Computed values

Calculations on a manganese dopant on a copper site (12-fold site) in Ag5Cu3 (C2/m) (1-in-9 replacement) with r2SCAN yield a spin polarization ratio near the Fermi energy of -8.67 %, a net spin magnetisation per cell of 4.551 μB and a largest local magnetic moment (spin contribution) of 4.196 μB.
Calculations on a lead dopant on an indium site in In2Ga2SnO8 (P-1) (1-in-4 replacement) with HSE06 yield a computed maximum bandgap in the neighbourhood of the Fermi energy of 1.675 eV and a computed ε(lowest unoccupied) − ε(highest occupied) of 0.000 eV.
Calculations on Mg2Ga (P-62m) with PBEsol yield a density of states within about 0.4 eV of the Fermi energy of 0.337 states/eV per atom.
Calculations on the (001) surface of Ag2CuIn4 (C2/m) (5.4 Å film) with HSE12s yield a computed energy band gap of 0.00 eV.
With r²SCAN+SOC, we obtain for CuTiGe (11-20) (P6_3mc) (d_slab = 4.1 Å) (remark: doubtful: it includes the strain energy of another functional's geometry) a surface energy γ of 1.56 J/m^2.
Calculations on a tin dopant on an aluminum site in InAlO3 (R3c) (1-in-8 replacement) with HSE06 yield a computed maximum bandgap in the neighbourhood of the Fermi energy of 3.601 eV and a computed ε(lowest unoccupied) − ε(highest occupied) of 0.000 eV.
With EAM (force field), we obtain for Fe2PtCo5Ni (Cm) an average volume per atom of 11.4 Å3/atom.
Calculations on NaSnF2Br (P21/m) with HSE06 yield an average volume per atom of 21.3 Å3/atom.
With HSE06, we obtain for Lu6PS4 (Cmcm) a computed energy band gap of 0.00 eV.
Calculations on the (10-11) surface of Cu4Al (P-3m1) (9.0 Å film) with r2SCAN yield a computed energy band gap of 0.00 eV.
Calculations on an iodine dopant on a tellurium site in Pt2Te (P6_3/mmc) (1-in-8 replacement) with HISS yield a density of states within about 0.4 eV of the Fermi energy of 0.356 states/eV per atom.
With HSE06, we obtain for MgSc2Sn (P4/mmm) a density of states within about 0.4 eV of the Fermi energy of 0.738 states/eV per atom.